Computed values

ordered Ti₃In₀.₅Ga₀.₅ (space group P6̄m2, No. 187), same cell size and shape as Ti₆InBi by PBEsol => density of states within about 0.2 eV of the Fermi level 0.995 states/eV per atom